Computed values

Task: estimate the r²SCAN result for monoclinic La2NiAgZn (0 0 1) (P21/m) (6.9 Å film).
Answer: work function φ 2.88 eV

Task: estimate the HSE06 result for tetragonal CaCo4In6 (0 0 1) (I-42m) (9.5 Å film).
Answer: work function φ 4.43 eV

Task: estimate the r²SCAN+D3(BJ) result for monoclinic NbPt2Pd6 (0 0 1) (C2/m) (11.8 Å film).
Answer: work function φ 4.95 eV

Task: estimate the optB88-vdW result for the (101) surface of La5Ga4Al (P4/mmm) (14.6 Å film).
Answer: work function φ 3.35 eV

Task: estimate the GGA-PBEsol result for trigonal NiAgCu4 (10-10) (P-3m1) (9.0 Å film).
Answer: work function φ 4.69 eV

Q: What does HSEsol give for monoclinic Ag2In3 (1 0 0) (C2/m) (9.0 Å film)?
A: The work function φ is 4.29 eV.

Task: estimate the GGA-PBEsol result for a (010) thin film of CaY2Te3 (about 9 Å thick, with Sr for the outermost Ca).
Answer: work function φ 2.72 eV

Task: estimate the r²SCAN result for a (0001) thin film of MgAg3In3 (about 11 Å thick (on the ordered crystal's own axes)).
Answer: work function φ 4.21 eV